Computed values

According to GGA-PBEsol, HfTa2MoC4 [R3m] (+3% [1-100] uniaxial strain) has an average volume per atom of 11.2 Å³ per atom. At the r²SCAN level, Sc3InN4 [Cmmm] shows an average volume per atom of 11.8 Å³ per atom. According to HSE06@PBE, HfSiC2 [P63mc] (+3% uniaxial strain along [11-20], other dimensions held) has a calculated direct gap E_g,dir of 1.996 eV. According to GGA-PBEsol, rhombohedral antimony [R-3m] (-2% isotropic strain within the (0001) plane) (remark: doubtful) has an electronic density of states near the Fermi level (within about 0.2 eV) of 0.163 states/eV per atom. According to HSE06@PBE, a two-dimensional crystal of SnTe (tin telluride) (in-plane uniaxial ε = -0.75%, ⊥ shortest lattice translation) (remark: doubtful: the k-points may have missed a band edge, or a crossing of bands) has an ionisation energy of 3.98 eV. According to SevenNet-0 (machine-learned potential), HfVO4 [Pmc21] has a lowest Γ-point phonon frequency excluding acoustic modes (imaginary reported as negative) of 24.10 1/cm. According to GGA-PBE, Hf4PtZn [C2/m] has a Debye temperature (elastic) of 249.6 K. According to LDA, Ag2Cu2PI [P4mm] has a ΔE_f of 0.01 eV/atom. According to LDA, Ca2FeSnO6 [P4/mmm] (remark: doubtful: it includes the strain energy of another functional's geometry) has a ΔE_f of -2.46 eV/atom. At the GGA-PBEsol level, Hf3TiO8 [Pmm2] shows a calculated energy band gap of 2.68 eV. At the PBE+U level, Ag2Fe2B2O7 [Cc] shows a largest atomic spin magnetic moment of 4.220 μ_B. According to r²SCAN, In5GaN6 [R3] (remark: doubtful: the gap is so narrow that the bands may be inverted) has an electron band mass of 0.04 mₑ. According to r²SCAN, HfZr2SnS8 [I-4] has a calculated direct gap E_g,dir of 1.460 eV. At the GGA-PBEsol level, MnFe2Co2 [Fmmm] (+0.75% isotropic strain within the (001) plane) shows an electronic density of states near the Fermi level (within about 0.2 eV) of 1.248 states/eV per atom, a spin polarization ratio near the Fermi energy of 5.19 %, a largest atomic spin magnetic moment of 2.385 μ_B and an average in-plane stress (tensile positive) of 2.670 GPa. At the HSE level, YGaN2 [P3m1] shows a calculated energy band gap of 2.10 eV. According to MACE-MPA-0 (machine-learned potential), Fe2GaP [P21] (remark: without LO-TO splitting) has a highest-frequency Γ mode without LO–TO splitting of 328 1/cm.